Simulation summary

When anti-K2NiF4-type Ca4Sb2O is calculated with PET-OMat-S (machine-learned potential) (remark: without LO-TO splitting), the top optical phonon is 324 cm⁻¹.

When MoRu2Al (space group Fm-3m) (at 3 GPa) is calculated with GGA-PBEsol (remark: without LO-TO splitting), the top optical phonon is 326 cm⁻¹.

When platinum diselenide (PtSe2) (space group P-3m1) (in the unit cell of PtS2) is calculated with LDA (remark: without LO-TO splitting), the top optical phonon is 265 cm⁻¹.

When CuNiSn (space group I4/mmm) is calculated with PET-OMat-S (machine-learned potential) (remark: without LO-TO splitting), the top optical phonon is 226 cm⁻¹.